Calculated properties

Cd$_5$ZnS$_3$Se$_3$ [P3m1, No. 156], neutral Li interstitial, 48-atom simulation cell, with respect to the elemental phases | DFT (PBEsol) | defect formation energy -0.37 eV
WTa3O8 [Cmmm] | DFT (PBE) | energy of formation -2.39 eV/atom
zinc-blende GaSb [F-43m, No. 216], neutral vacancy on the Ga sublattice, periodic cell with 32 atoms | DFT (r2SCAN) | mean outward shift of the defect site's first shell of neighbours -0.333 Å | largest shift of a host atom 0.333 Å
beta-SrSi$_2$ [I4$_1$/amd, No. 141], (1 0 0) surface plane, film thickness 8.8 Å | DFT (PBEsol) | mean distance to the nearest neighbour 2.586 Å | distance between the film's outermost nuclei 6.500 Å | shortest distance between two atoms 2.324 Å
Ga$_2$BAsSb$_2$ [Imm2, No. 44], (1 0 0) surface plane, film thickness 7.9 Å | PBE+D3(BJ) | electron affinity 4.31 eV
TiSi [Cmmm, No. 65], (1 0 0) surface plane, film thickness 9.0 Å | r²SCAN+rVV10 (remark: doubtful: it includes the strain energy of another functional's geometry) | surface energy 1.84 J/m2
NiPt [R-3m, No. 166], (10-10) surface plane, film thickness 5.4 Å | DFT (LDA) | surface energy 2.47 J/m2
MoSSe [Cm, No. 8], 2D form, 2-layer stack | HSE06@PBE (remark: doubtful) | ionization energy 5.38 eV
PdTe2 [P-3m1], (10-10) surface, 14.0 Å film | DFT (PBEsol) | mean distance to the nearest neighbour 2.649 Å | distance between the film's outermost nuclei 12.60 Å | shortest distance between two atoms 2.637 Å
Al$_3$BN$_4$ [P-42m, No. 111], neutral H interstitial, 32-atom simulation cell, +2.4% equibiaxial strain parallel to (001) | PW91 | theoretical widest gap near the Fermi level 1.838 eV | theoretical gap between filled and empty levels 0.000 eV
AgPS$_3$ [C2/m, No. 12], (1 1 0) surface plane, film thickness 17.0 Å | vdW-DF-cx (remark: doubtful: it includes the strain energy of another functional's geometry) | surface energy 0.20 J/m2
PtAu [R-3m, No. 166] | DFT (PBEsol) | lattice constant a 2.803 Å | lattice constant c 14.05 Å | density 20.44 g/cm³ | mean distance to the nearest neighbour 2.803 Å | shortest distance between two atoms 2.803 Å